Pt3Cd on amorphous Al2O3 was studied in r²SCAN (remark: a learned potential made the glass; this method failed a lab check: effective work function on HfO₂), where its effective work function equals 4.79 eV.
Within r2SCAN+rVV10, scandium monosulfide (100) (Fm-3m) on bismuth vanadate (010) (C2/c) is found to have a minimum atom–atom distance between film and substrate of 2.05 Å and an interface dipole potential of -2.16 eV.
P63cm YInO3(10-10) on F-43m BeTe(100), fit 2 was studied in r2SCAN+rVV10 with HSE06 band edges, where its valence band step from BeTe to YInO3 equals -2.82 eV and its conduction band step from BeTe to YInO3 equals -1.63 eV.
platinum dioxide (010) (Pnnm) on tin dioxide (110) (P42/mnm), coincidence cell 2 was studied in r2SCAN+rVV10, where its work of separation per unit area equals 2.03 J m-2, its minimum atom–atom distance between film and substrate equals 1.99 Å and its interface dipole potential equals 0.282 eV.
Within r2SCAN+rVV10 with HSE06 band edges, strontium titanate (110) (Pm-3m) with a gadolinium orthogallate (001) (Pnma) overlayer (remark: 4f levels left out) is found to have a valence band step from SrTiO3 to GdGaO3 of -0.108 eV and a conduction band step from SrTiO3 to GdGaO3 of 2.38 eV.
P63/mmc La(0001) on Cmcm CaSO4(001) was studied in r2SCAN+rVV10 (remark: this method failed a lab check: work of separation), where its work of separation per unit area equals 0.654 J m-2.
copper disulfide (110) (Pa-3) on scandium oxide (110) (Ia-3) was studied in r2SCAN+rVV10, where its minimum atom–atom distance between film and substrate equals 1.61 Å and its interface dipole potential equals 1.29 eV.
sodium fluoride (100) (Fm-3m) on cadmium selenide (110) (F-43m), coincidence cell 3 was studied in r2SCAN+rVV10, where its work of separation per unit area equals 0.212 J m-2, its minimum atom–atom distance between film and substrate equals 2.38 Å and its interface dipole potential equals -1.67 eV.
Within r2SCAN+rVV10, I4/mmm ZrH2(112) on P4/nmm SnO(001) is found to have a minimum atom–atom distance between film and substrate of 2.84 Å and an interface dipole potential of -0.577 eV.
Within r2SCAN+rVV10 with HSE06 band edges, a calcium (110) (Fm-3m) contact on thallium bromide (110) (Pm-3m) (remark: this method failed a lab check: a barrier's change between two metals on one substrate) is found to have an n-type SBH of -0.295 eV and a p-type SBH of 2.15 eV.
β-AlGaO3/β-Al0.5In0.25Ga1.25O3, strained to β-AlGaO3 (010) was studied in a dielectric-dependent hybrid with spin–orbit coupling (remark: this method failed a lab check: barrier for holes), where its valence band step from β-Al0.5In0.25Ga1.25O3 to β-AlGaO3 equals -0.185 eV.
a vertical tungsten ditelluride/HfSSe heterostructure of monolayers was studied in r2SCAN+rVV10 with HSE06 band edges (remark: unreliable, as it has next to no gap), where its conduction band step from HfSSe to WTe2 equals 1.10 eV.
Cd5SeS4 in I-4 was studied in HSE, where its calculated minimum direct band gap equals 1.96 eV and its calculated band gap including spin-orbit coupling equals 1.91 eV.
Within r²SCAN, Pt in the Cu matrix (T = 600 K) is found to have a grain-boundary segregation free energy ΔG_seg of -0.171 eV, a strongest segregation energy of -0.396 eV and a solute misfit volume of 4.86 Å^3.
Ta3Al2C (100) (P4132) on Rb2PtS2 (001) (Immm) was studied in r2SCAN+rVV10 (remark: this method failed a lab check: work of separation), where its work of separation per unit area equals 1.30 J m-2.
Within r2SCAN+rVV10 with HSE06 band edges, Ca3VN3 (100) (Cmcm) with a sodium iodide (100) (Fm-3m) overlayer is found to have a valence band step from Ca3VN3 to NaI of -2.38 eV and a conduction band step from Ca3VN3 to NaI of 0.181 eV.